formula	case	theory	remark	enthalpy at 298 K relative to the separated reactants [kJ/mol]
an intermediate of the gas-phase protolysis W(NH2)2Cl4 + NH3 → W(NH2)3Cl3 + HCl	singlet, whose only reacting bonds are the old H-N and the new W-N	r²SCAN-D4//ωB97X-D3(BJ)	not checked against measurements	-30.1
reactant complex of the gas-phase protolysis Sc(N(CH3)2)3 + HI → Sc(N(CH3)2)2I + HN(CH3)2	spin singlet	PW6B95-D3(BJ)//ωB97X-D3(BJ)	not checked against measurements	-40.3